Simulation summary

With HISS, we obtain for HfRh3 (R-3m, No. 166) a computed bandgap energy of 0.00 eV. As measured, HfRh3 (Cu3Au type, Pm-3m) has a band gap of 0 eV (a metal, no gap). Calculations on Zr3TiCo4Si4 (I4mm) with SCAN (remark: doubtful: it includes the strain energy of another functional's geometry) yield an energy of mixing ΔE_mix (reference states: ZrCoSi and TiCoSi, both in space group P4/nmm) of 14.74 meV atom⁻¹.